Formula & Case & Theory & Shortest nonbonded distance from adsorbate Ru to surface O [Å] & Largest change in Ru-O bond length on adsorption [Å] \\
\hline
RuO4 adsorbed on bare α-quartz SiO2(0001), closed by siloxane bridges & coverage 0.70 per nm², intact & r2SCAN+rVV10 & 3.57 & 0.001 \\